DFT results

crystal, symmetry, functional, energy of mixing from Ca2GeO4 and Sr2GeO4 in the I4/mmm structure [meV/atom]
Ca3SrGe2O8, Amm2, HSE06 hybrid DFT, 9.648